Calculated properties

Within r2SCAN, orthorhombic HfRu₃ [Cmcm, #63] is found to have an average surface energy of the equilibrium crystal shape of 2.12 J m⁻², an equilibrium crystal shape (ECS) flatness of 1.23, an equilibrium crystal shape (ECS) elongation of 1.02, a Wulff shape sphericity Ψ of 0.94 and a formation energy at a particle size of 5 nm of 0.190 eV per atom. Within r2SCAN, A15 Ta₃Sn is found to have an average surface energy of the equilibrium crystal shape of 2.05 J m⁻², an equilibrium crystal shape (ECS) flatness of 1, an equilibrium crystal shape (ECS) elongation of 1, a Wulff shape sphericity Ψ of 0.96 and a formation energy at a particle size of 5 nm of 0.213 eV per atom. Within r2SCAN+rVV10, KSr2Nb3Ru8Sn5 [P4/mmm] is found to have an average surface energy of the equilibrium crystal shape of 0.60 J m⁻², a dominant facet family's share of the equilibrium crystal shape (ECS) area of 74 %, an equilibrium crystal shape (ECS) flatness of 5.64, an equilibrium crystal shape (ECS) elongation of 1, a Wulff shape sphericity Ψ of 0.58 and a formation energy at a particle size of 5 nm of -0.218 eV per atom. monoclinic AlReO₄ [C2/m, #12] was studied in r2SCAN, where its average surface energy of the equilibrium crystal shape equals 1.38 J m⁻², its dominant facet family's share of the equilibrium crystal shape (ECS) area equals 43 %, its equilibrium crystal shape (ECS) flatness equals 1.87, its equilibrium crystal shape (ECS) elongation equals 1.22, its Wulff shape sphericity Ψ equals 0.84 and its formation energy at a particle size of 5 nm equals -2.256 eV per atom. Within r2SCAN, tetragonal LaY₃N₄ [P4/nmm, #129] is found to have an average surface energy of the equilibrium crystal shape of 0.54 J m⁻², a dominant facet family's share of the equilibrium crystal shape (ECS) area of 57 %, an equilibrium crystal shape (ECS) flatness of 2.68, an equilibrium crystal shape (ECS) elongation of 1, a Wulff shape sphericity Ψ of 0.72 and a formation energy at a particle size of 5 nm of -1.724 eV per atom. orthorhombic antimony tritelluride [Pmma, #51] was studied in r2SCAN+rVV10, where its average surface energy of the equilibrium crystal shape equals 0.28 J m⁻², its dominant facet family's share of the equilibrium crystal shape (ECS) area equals 33 %, its equilibrium crystal shape (ECS) flatness equals 1.59, its equilibrium crystal shape (ECS) elongation equals 1.51, its Wulff shape sphericity Ψ equals 0.86 and its formation energy at a particle size of 5 nm equals -0.015 eV per atom. Within r2SCAN, rhombohedral lanthanum aluminum oxide is found to have an average surface energy of the equilibrium crystal shape of 1.54 J m⁻², a dominant facet family's share of the equilibrium crystal shape (ECS) area of 25 %, an equilibrium crystal shape (ECS) flatness of 1, an equilibrium crystal shape (ECS) elongation of 1, a Wulff shape sphericity Ψ of 0.96 and a formation energy at a particle size of 5 nm of -3.486 eV per atom. Within PBEsol, triclinic sodium niobium oxide [P-1, #2] (remark: with most of the surface rearranged) is found to have an average surface energy of the equilibrium crystal shape of 0.41 J m⁻², a dominant facet family's share of the equilibrium crystal shape (ECS) area of 40 %, an equilibrium crystal shape (ECS) flatness of 1.48, an equilibrium crystal shape (ECS) elongation of 1.99, a Wulff shape sphericity Ψ of 0.81 and a formation energy at a particle size of 5 nm of -2.454 eV per atom. Within r2SCAN, tetragonal FrRu₂P₂ [I4/mmm, #139] (face: (0 0 1)) is found to have an average surface energy of the equilibrium crystal shape of 0.66 J m⁻², a dominant facet family's share of the equilibrium crystal shape (ECS) area of 59 %, an equilibrium crystal shape (ECS) flatness of 3.6, an equilibrium crystal shape (ECS) elongation of 1, a Wulff shape sphericity Ψ of 0.72 and a formation energy at a particle size of 5 nm of -0.545 eV per atom. hexagonal Ba₃Sr₃Ga₂N₆ [P-6, #174] was studied in r2SCAN (remark: with most of the surface rearranged), where its average surface energy of the equilibrium crystal shape equals 0.63 J m⁻², its equilibrium crystal shape (ECS) flatness equals 1.47, its equilibrium crystal shape (ECS) elongation equals 1 and its formation energy at a particle size of 5 nm equals -0.610 eV per atom. Gd3Bi3Cd2TeO13 [C2/m] was studied in r2SCAN, where its average surface energy of the equilibrium crystal shape equals 0.56 J m⁻², its dominant facet family's share of the equilibrium crystal shape (ECS) area equals 29 %, its equilibrium crystal shape (ECS) flatness equals 1.73, its equilibrium crystal shape (ECS) elongation equals 1.03, its Wulff shape sphericity Ψ equals 0.88 and its formation energy at a particle size of 5 nm equals -1.996 eV per atom. Within r2SCAN, NaMg6AlGe3O13(OH)F [P-1] is found to have an average surface energy of the equilibrium crystal shape of 0.61 J m⁻², a dominant facet family's share of the equilibrium crystal shape (ECS) area of 71 %, an equilibrium crystal shape (ECS) flatness of 4.62, an equilibrium crystal shape (ECS) elongation of 1.08, a Wulff shape sphericity Ψ of 0.61 and a formation energy at a particle size of 5 nm of -2.478 eV per atom. monoclinic Cs₂Ba₄Ag₂Au₂₁ [C2/m, #12] was studied in r2SCAN+rVV10, where its average surface energy of the equilibrium crystal shape equals 0.35 J m⁻², its dominant facet family's share of the equilibrium crystal shape (ECS) area equals 70 %, its equilibrium crystal shape (ECS) flatness equals 4.88, its equilibrium crystal shape (ECS) elongation equals 1, its Wulff shape sphericity Ψ equals 0.63 and its formation energy at a particle size of 5 nm equals -0.281 eV per atom. tetragonal TiV₂W₄Tl [I4/mmm, #139] was studied in r2SCAN, where its average surface energy of the equilibrium crystal shape equals 1.11 J m⁻², its dominant facet family's share of the equilibrium crystal shape (ECS) area equals 71 %, its equilibrium crystal shape (ECS) flatness equals 4.73, its equilibrium crystal shape (ECS) elongation equals 1, its Wulff shape sphericity Ψ equals 0.63 and its formation energy at a particle size of 5 nm equals 0.196 eV per atom. Within r2SCAN+rVV10, orthorhombic LaTi₃Bi₄ [Fmmm, #69] is found to have an average surface energy of the equilibrium crystal shape of 0.89 J m⁻², a dominant facet family's share of the equilibrium crystal shape (ECS) area of 41 %, an equilibrium crystal shape (ECS) flatness of 1.72, an equilibrium crystal shape (ECS) elongation of 1.04, a Wulff shape sphericity Ψ of 0.88 and a formation energy at a particle size of 5 nm of -0.382 eV per atom. tetragonal In₃Ti₈O₄Te₈ [P4/mmm, #123] was studied in r2SCAN, where its average surface energy of the equilibrium crystal shape equals 0.23 J m⁻², its dominant facet family's share of the equilibrium crystal shape (ECS) area equals 68 %, its equilibrium crystal shape (ECS) flatness equals 5.99, its equilibrium crystal shape (ECS) elongation equals 1, its Wulff shape sphericity Ψ equals 0.59 and its formation energy at a particle size of 5 nm equals -1.340 eV per atom. Within r2SCAN+rVV10, orthorhombic Cs₂ZnInBi₂ [Ibam, #72] is found to have an average surface energy of the equilibrium crystal shape of 0.25 J m⁻², a dominant facet family's share of the equilibrium crystal shape (ECS) area of 48 %, an equilibrium crystal shape (ECS) flatness of 1.93, an equilibrium crystal shape (ECS) elongation of 1.06, a Wulff shape sphericity Ψ of 0.83 and a formation energy at a particle size of 5 nm of -0.310 eV per atom. CuSn2S4 [P4332] was studied in r2SCAN+rVV10, where its average surface energy of the equilibrium crystal shape equals 0.24 J m⁻², its dominant facet family's share of the equilibrium crystal shape (ECS) area equals 100 %, its equilibrium crystal shape (ECS) flatness equals 1, its equilibrium crystal shape (ECS) elongation equals 1 and its formation energy at a particle size of 5 nm equals -0.408 eV per atom. Within r2SCAN, orthorhombic CsSc₃O₅ [Cmcm, #63] is found to have an average surface energy of the equilibrium crystal shape of 0.47 J m⁻², a dominant facet family's share of the equilibrium crystal shape (ECS) area of 62 %, an equilibrium crystal shape (ECS) flatness of 3.16, an equilibrium crystal shape (ECS) elongation of 1.71, a Wulff shape sphericity Ψ of 0.65 and a formation energy at a particle size of 5 nm of -3.329 eV per atom. Within r2SCAN+rVV10, orthorhombic PbSnTe₃ [Pnma, #62] is found to have an average surface energy of the equilibrium crystal shape of 0.32 J m⁻², a dominant facet family's share of the equilibrium crystal shape (ECS) area of 46 %, an equilibrium crystal shape (ECS) flatness of 1.1, an equilibrium crystal shape (ECS) elongation of 1.41, a Wulff shape sphericity Ψ of 0.91 and a formation energy at a particle size of 5 nm of -0.180 eV per atom. monoclinic calcium iridate [P2₁/c, #14] was studied in r2SCAN, where its average surface energy of the equilibrium crystal shape equals 1.17 J m⁻², its dominant facet family's share of the equilibrium crystal shape (ECS) area equals 34 %, its equilibrium crystal shape (ECS) flatness equals 1.14, its equilibrium crystal shape (ECS) elongation equals 1.44, its Wulff shape sphericity Ψ equals 0.90 and its formation energy at a particle size of 5 nm equals -1.742 eV per atom. Within r2SCAN, hexagonal Lu₂TaSnC₂ [P6₃/mmc, #194] is found to have an average surface energy of the equilibrium crystal shape of 1.64 J m⁻², a dominant facet family's share of the equilibrium crystal shape (ECS) area of 43 %, an equilibrium crystal shape (ECS) flatness of 1, an equilibrium crystal shape (ECS) elongation of 1.21, a Wulff shape sphericity Ψ of 0.92 and a formation energy at a particle size of 5 nm of -0.546 eV per atom. Within r2SCAN+rVV10, NaLiZnSnS4 [I-4] (face: (0 0 1)) (remark: with most of the surface rearranged) is found to have an average surface energy of the equilibrium crystal shape of 0.55 J m⁻², a dominant facet family's share of the equilibrium crystal shape (ECS) area of 44 %, an equilibrium crystal shape (ECS) flatness of 1.04, an equilibrium crystal shape (ECS) elongation of 1, a Wulff shape sphericity Ψ of 0.95 and a formation energy at a particle size of 5 nm of -0.876 eV per atom. cubic Na₆O(SeO₄)₂ [Fm-3m, #225] was studied in r2SCAN, where its average surface energy of the equilibrium crystal shape equals 0.27 J m⁻², its dominant facet family's share of the equilibrium crystal shape (ECS) area equals 100 %, its equilibrium crystal shape (ECS) flatness equals 1, its equilibrium crystal shape (ECS) elongation equals 1, its Wulff shape sphericity Ψ equals 0.85 and its formation energy at a particle size of 5 nm equals -1.449 eV per atom. tetragonal ZnInI₃ [P4₂/nmc, #137] was studied in r2SCAN+rVV10 (remark: with most of the surface rearranged), where its average surface energy of the equilibrium crystal shape equals 0.18 J m⁻², its equilibrium crystal shape (ECS) flatness equals 1.48, its equilibrium crystal shape (ECS) elongation equals 1, its Wulff shape sphericity Ψ equals 0.90 and its formation energy at a particle size of 5 nm equals -0.519 eV per atom. Within r2SCAN, monoclinic LaSb₃O₉ [P2₁/m, #11] is found to have an average surface energy of the equilibrium crystal shape of 1.26 J m⁻², a dominant facet family's share of the equilibrium crystal shape (ECS) area of 29 %, an equilibrium crystal shape (ECS) flatness of 1.33, an equilibrium crystal shape (ECS) elongation of 1.01, a Wulff shape sphericity Ψ of 0.90 and a formation energy at a particle size of 5 nm of -1.838 eV per atom. orthorhombic BiSbO₃ [Imma, #74] was studied in r2SCAN, where its average surface energy of the equilibrium crystal shape equals 0.11 J m⁻², its equilibrium crystal shape (ECS) flatness equals 1.19, its equilibrium crystal shape (ECS) elongation equals 1.77 and its formation energy at a particle size of 5 nm equals -1.318 eV per atom. La2Hf3Nb2N7 [Pm] was studied in r2SCAN, where its average surface energy of the equilibrium crystal shape equals 1.27 J m⁻², its dominant facet family's share of the equilibrium crystal shape (ECS) area equals 56 %, its equilibrium crystal shape (ECS) flatness equals 1.2, its equilibrium crystal shape (ECS) elongation equals 1.02, its Wulff shape sphericity Ψ equals 0.84 and its formation energy at a particle size of 5 nm equals -1.470 eV per atom. Within r2SCAN, hexagonal LiTaO₂ [P6₃/mmc, #194] is found to have an average surface energy of the equilibrium crystal shape of 1.63 J m⁻², a dominant facet family's share of the equilibrium crystal shape (ECS) area of 40 %, an equilibrium crystal shape (ECS) flatness of 1.51, an equilibrium crystal shape (ECS) elongation of 1, a Wulff shape sphericity Ψ of 0.87 and a formation energy at a particle size of 5 nm of -2.459 eV per atom. tetragonal CuAl₄P₇ [I4₁/a, #88] was studied in r2SCAN+rVV10, where its average surface energy of the equilibrium crystal shape equals 1.00 J m⁻², its dominant facet family's share of the equilibrium crystal shape (ECS) area equals 39 %, its equilibrium crystal shape (ECS) flatness equals 1.18, its equilibrium crystal shape (ECS) elongation equals 1, its Wulff shape sphericity Ψ equals 0.95 and its formation energy at a particle size of 5 nm equals -0.263 eV per atom.